Ge4 Pb1 S1 Te4 [R3m] / DFT (r2SCAN) / harmonic average of the effective mass of holes over crystal directions 0.278 m_e
zinc-blende gallium monoarsenide / DFT (PBEsol) / harmonic average of the effective mass of holes over crystal directions 0.065 m_e; vs measured: hole mass 0.5 m_e (298 K)